First-principles data

CCSD(T)//ωB97X-D3(BJ) gives the gas-phase conversion of MoOCl3 to MoOCl2I via protonolysis by HI with release of HCl (remark: the same calculation in ωB97M-V missed its lab check on activation energies; its basis overbinds saddles with such heavy atoms, so the barrier is probably too low) an enthalpy of the doublet transition state relative to the separated reactants at 298 K of -13.9 kJ/mol.

ωB97M(2)//PBE0-D3(BJ) gives the gas-phase reaction Al(Me-amd)(CH3)2 → Al(CH3NC(CH2)NCH3)(CH3) + CH4 (Me-amd: N,N'-dimethylacetamidinate) (remark: the same calculation in ωB97M-V missed its lab check on main-group barriers) a single-step activation enthalpy at 298 K of 255.8 kJ/mol.

CCSD(T)//PBE0-D3(BJ) gives the gas-phase reaction Bi(NEtMe)3 → Bi(NHMe)(NEtMe)2 + C2H4 (remark: not checked against measurements) a single-step enthalpy barrier at 298 K of 250.0 kJ/mol.

r2SCAN-D4//ωB97X-D3(BJ) gives the gas-phase conversion of WF6 to WF5I via protonolysis by HI with release of HF (remark: the same calculation in ωB97M-V missed its lab check on activation energies; part of the path wasn't followed, so the barrier may be higher) an enthalpy barrier at 298 K with respect to the free reactants on the singlet potential energy surface of 108.4 kJ/mol.

PW6B95-D3(BJ)//ωB97X-D3(BJ) gives the metathesis reaction MoO2F2 + SiH2Cl2 → MoH(O)2F + SiHCl2F in the gas phase (remark: not checked against measurements) an enthalpy barrier at 298 K with respect to the free reactants on the singlet potential energy surface of 56.9 kJ/mol.

r2SCAN-D4//ωB97M-V gives the gas-phase reaction In(OiPr) → InH + Me2CO (remark: not checked against measurements; the saddle lies below the separated products) a single-step enthalpy barrier at 298 K of 103.8 kJ/mol.

PBE0-D3(BJ)//ωB97X-D3(BJ) gives the gas-phase conversion of SiH(CH3)3 to SiH(CH3)2(OCH3) via protonolysis by CH3OH with release of CH4 (remark: the same calculation in ωB97M-V missed its lab check on activation energies) an enthalpy barrier at 298 K with respect to the free reactants on the singlet potential energy surface of 165.6 kJ/mol.

PBE0-D3(BJ)//ωB97X-D3(BJ) predicts that the gas-phase ligand exchange SnCl4 + Al(C2H5)3 → Sn(C2H5)Cl3 + Al(C2H5)2Cl (remark: not checked against measurements) has an enthalpy barrier at 298 K with respect to the free reactants on the singlet potential energy surface of -15.8 kJ/mol.

PBE0-D3(BJ) predicts that the gas-phase reaction SrEt2 → SrHEt + C2H4 (remark: not checked against measurements; the saddle lies below the separated products) has a single-step enthalpy barrier at 298 K of 78.7 kJ/mol and a one-step entropy change on activation at 298 K and 1 bar of -9 J/(mol K).

ωB97M-V//PBE0-D3(BJ) predicts that the gas-phase reaction W(NEtMe)5 → WH(NEtMe)4 + MeN=CHMe (remark: not checked against measurements) has a single-step enthalpy barrier at 298 K of 110.4 kJ/mol, a Gibbs free energy of activation at 298 K and 1 bar (one step) of 115 kJ/mol, a Gibbs free energy of activation at 500 K and 1 bar (one step) of 117 kJ/mol and a Gibbs free energy of activation at 700 K and 1 bar (one step) of 118 kJ/mol.

ωB97M-V//ωB97X-D3(BJ) predicts that the gas-phase oxidative addition Ir(acac)(CO)2 + HCl → IrH(acac)Cl(CO)2 (acac: acetylacetonate) (remark: this method missed its lab check on activation energies) has an enthalpy barrier at 298 K with respect to the free reactants on the singlet potential energy surface of 78.7 kJ/mol.

ωB97M-V//ωB97X-D3(BJ) predicts that the homogeneous gas reaction in which RhCl(PF3)2 oxidatively adds N2H4 to afford Rh(NH2)2Cl(PF3)2 (remark: this method missed its lab check on activation energies; spin-contaminated) has an enthalpy barrier at 298 K with respect to the free reactants on the singlet potential energy surface of 61.3 kJ/mol.

PW6B95-D3(BJ)//ωB97X-D3(BJ) predicts that the gas-phase reaction WCl5 + Si(OH)(NH2)3 → W(OSi(NH2)3)Cl4 + HCl (second reactant: a molecular model of a silanol on nitride; surface modeled: silicon nitride) (remark: not checked against measurements; strong spin-orbit coupling is left out) has an enthalpy of the doublet transition state relative to the separated reactants at 298 K of -26.1 kJ/mol.

PBE0-D3(BJ) gives the gas-phase reaction AlCl3 + HF → AlFCl2 + HCl (remark: not checked against measurements; the saddle lies below the separated products; the reactants first form a complex; the barrier from the reactants' complex may be much higher) an enthalpy of activation, ΔH‡, at T = 298 K for a single step, with separated reactants as the zero of enthalpy of -44.9 kJ/mol and an entropy of activation at 298 K and 1 bar (elementary step, from separated reactants) of -134 J/(mol K).

ωB97M(2)//ωB97M-V gives the gas-phase reaction Ge(acac)2 + H2O → Ge(OH)(acac) + Hacac (acac: acetylacetonato) (remark: not checked against measurements; the barrier from the reactants' complex may be much higher) an enthalpy of activation, ΔH‡, at T = 298 K for a single step, with separated reactants as the zero of enthalpy of 38.3 kJ/mol.

PBE0-D3(BJ)//ωB97X-D3(BJ) gives the gas-phase formation of SiH3SiHCl2 and SiH3Cl from SiHCl3 and Si2H6 by silylation (remark: not checked against measurements) an enthalpy barrier at 298 K with respect to the free reactants on the singlet potential energy surface of 219.9 kJ/mol.